[r2SCAN+rVV10 shifted to the HSE06 gap] RbKMg2P2 [P4mm, #99]: refractive index at long wavelengths = 2.41, electronic permittivity = 5.81, refractive index at 589 nm = 2.65, birefringence at long wavelengths = 0.027, birefringence at 589 nm = 0.049, onset of direct absorption at 1 per μm = 2.54 eV